Formula, Space group, System, Method, Result
SnGeSi4, Imm2, -, mTASK, hole effective mass mh* harmonically averaged over directions 0.181 m0
LaInF6, Fm-3m, -, GGA-PBEsol, E_form -3.30 eV/atom
Ni2PdSe4, Cmmm, -, GGA-PBEsol, cell volume per atom 17.1 Å³ per atom
Ta2NbAsB2, Amm2, same cell size and shape as Ta2NbAsP2, HSE12s, electronic density of states near the Fermi level (within about 0.2 eV) 0.535 states/eV per atom
hexagonal barium dibromide, -, +3% axial strain in the [1-100] direction, r²SCAN, average Poisson strain -0.966 %
WPtGe, P4/nmm, -, WC, electronic density of states near the Fermi level (within about 0.2 eV) 0.684 states/eV per atom
Mo3Ru, P2/m, -, r2SCAN+SOC, electronic density of states near the Fermi level (within about 0.2 eV) 0.922 states/eV per atom; average Fermi velocity 4.477 10⁵ m/s
Ti2Rh2AsP, P-4m2, -, GGA-PBEsol, cell volume per atom 15.9 Å³ per atom
Mg4ZnSe5, I-4m2, -, GGA-PBEsol, lowest zone-centre optic mode frequency (negative when imaginary) 47.52 cm^-1; mean high-frequency relative permittivity 5.179; average lattice thermal conductivity at room temperature 10.80 W/mK; lattice thermal conductivity κ⊥ (normal to c) at room temperature 12.12 W/mK; average lattice thermal conductivity of the isotopically pure crystal at room temperature 11.36 W/mK; long-wavelength refractive index n∞ averaged over polarisation directions 2.276
AlNb2Ru3, P4/mmm, -, GGA-PBEsol, lowest zone-centre optic mode frequency (negative when imaginary) 90.76 cm^-1
ScAlN2, I4_1/amd, -, r²SCAN, calculated lowest direct band-gap energy E_dir 1.480 eV
Ta4Cr3, I4/mmm, on the lattice of Ta4Mo3, GGA-PBEsol, calculated band gap 0.00 eV